Task: estimate the HSE result for γ-Nb₄N₃ [I4/mmm, No. 139] (r2SCAN-relaxed structure).
Answer: product ρλ of resistivity and mean free path (constant mean free path, along a) 9.44 ×10⁻¹⁶ Ω m², product ρλ of resistivity and mean free path (constant mean free path, along c) 15.1 ×10⁻¹⁶ Ω m² and product ρλ of resistivity and mean free path (constant mean free path, from the conductivity's mean over directions) 10.8 ×10⁻¹⁶ Ω m²

Q: What does r²SCAN give for Pt₅AlP [P4/mmm, No. 123] (r2SCAN-relaxed structure)?
A: The product ρλ of resistivity and mean free path (constant mean free path, along a) is 45.5 ×10⁻¹⁶ Ω m², the product ρλ of resistivity and mean free path (constant mean free path, along c) is 31.3 ×10⁻¹⁶ Ω m² and the product ρλ of resistivity and mean free path (constant mean free path, from the conductivity's mean over directions) is 39.5 ×10⁻¹⁶ Ω m².

Q: What does LAK give for Pd₂Al [Pnma, No. 62] (r²SCAN meta-GGA geometry, axes labelled c, a, b from longest to shortest)?
A: The product ρλ of resistivity and mean free path (constant mean free path, along a) is 18.7 ×10⁻¹⁶ Ω m², the product ρλ of resistivity and mean free path (constant mean free path, along b) is 10.9 ×10⁻¹⁶ Ω m², the product ρλ of resistivity and mean free path (constant mean free path, along c) is 10.7 ×10⁻¹⁶ Ω m² and the product ρλ of resistivity and mean free path (constant mean free path, from the conductivity's mean over directions) is 12.6 ×10⁻¹⁶ Ω m².

Q: What does r2SCAN (VASP) give for tetragonal NiZn (remark: not checked against measurements)?
A: The product ρλ of resistivity and mean free path (constant mean free path, along a) is 13.7 ×10⁻¹⁶ Ω m², the product ρλ of resistivity and mean free path (constant mean free path, along c) is 6.30 ×10⁻¹⁶ Ω m² and the product ρλ of resistivity and mean free path (constant mean free path, averaged over directions) is 9.85 ×10⁻¹⁶ Ω m².

Q: What does r²SCAN give for δ-Ni₂Al₃ (r2SCAN-relaxed structure)?
A: The product ρλ of resistivity and mean free path (constant mean free path, along a) is 12.3 ×10⁻¹⁶ Ω m², the product ρλ of resistivity and mean free path (constant mean free path, along c) is 20.7 ×10⁻¹⁶ Ω m² and the product ρλ of resistivity and mean free path (constant mean free path, from the conductivity's mean over directions) is 14.3 ×10⁻¹⁶ Ω m².

Q: What does r²SCAN give for SrPt₂As₂ [P4/nmm, No. 129] (r2SCAN-relaxed structure)?
A: The product ρλ of resistivity and mean free path (constant mean free path, along a) is 12.0 ×10⁻¹⁶ Ω m², the product ρλ of resistivity and mean free path (constant mean free path, along c) is 45.1 ×10⁻¹⁶ Ω m² and the product ρλ of resistivity and mean free path (constant mean free path, from the conductivity's mean over directions) is 15.9 ×10⁻¹⁶ Ω m².

Q: What does LAK give for anti-CdI2-type silver subfluoride (r2SCAN-relaxed structure)?
A: The product ρλ of resistivity and mean free path (constant mean free path, along a) is 16.9 ×10⁻¹⁶ Ω m², the product ρλ of resistivity and mean free path (constant mean free path, along c) is 120 ×10⁻¹⁶ Ω m² and the product ρλ of resistivity and mean free path (constant mean free path, from the conductivity's mean over directions) is 23.7 ×10⁻¹⁶ Ω m².

Task: estimate the r²SCAN result for ZrIn₂ [I4₁/amd, No. 141] (r2SCAN-relaxed structure).
Answer: product ρλ of resistivity and mean free path (constant mean free path, along a) 21.5 ×10⁻¹⁶ Ω m², product ρλ of resistivity and mean free path (constant mean free path, along c) 32.5 ×10⁻¹⁶ Ω m² and product ρλ of resistivity and mean free path (constant mean free path, from the conductivity's mean over directions) 24.2 ×10⁻¹⁶ Ω m²

Q: What does GGA-PBEsol give for Hf₄NiP [P4/mcc, No. 124] (r2SCAN-relaxed structure)?
A: The product ρλ of resistivity and mean free path (constant mean free path, along a) is 20.8 ×10⁻¹⁶ Ω m², the product ρλ of resistivity and mean free path (constant mean free path, along c) is 12.9 ×10⁻¹⁶ Ω m² and the product ρλ of resistivity and mean free path (constant mean free path, from the conductivity's mean over directions) is 17.3 ×10⁻¹⁶ Ω m².

Q: What does GGA-PBEsol give for LaRh3Ga2 [P6/mmm] (r2SCAN structure)?
A: The product ρλ of resistivity and mean free path (constant mean free path, along a) is 23.0 ×10⁻¹⁶ Ω m², the product ρλ of resistivity and mean free path (constant mean free path, along c) is 5.79 ×10⁻¹⁶ Ω m² and the product ρλ of resistivity and mean free path (constant mean free path, from the conductivity's mean over directions) is 11.5 ×10⁻¹⁶ Ω m².

Q: What does LAK give for Ru₂Al₃ [I4/mmm, No. 139] (r2SCAN-relaxed structure)?
A: The product ρλ of resistivity and mean free path (constant mean free path, along a) is 13.8 ×10⁻¹⁶ Ω m², the product ρλ of resistivity and mean free path (constant mean free path, along c) is 31.9 ×10⁻¹⁶ Ω m² and the product ρλ of resistivity and mean free path (constant mean free path, from the conductivity's mean over directions) is 17.1 ×10⁻¹⁶ Ω m².

Task: estimate the HSE result for scandium monogermanide [Cmcm, No. 63] (remark: not checked against measurements).
Answer: product ρλ of resistivity and mean free path (constant mean free path, along a) 52.8 ×10⁻¹⁶ Ω m², product ρλ of resistivity and mean free path (constant mean free path, along b) 29.4 ×10⁻¹⁶ Ω m², product ρλ of resistivity and mean free path (constant mean free path, along c) 7.38 ×10⁻¹⁶ Ω m² and product ρλ of resistivity and mean free path (constant mean free path, averaged over directions) 15.9 ×10⁻¹⁶ Ω m²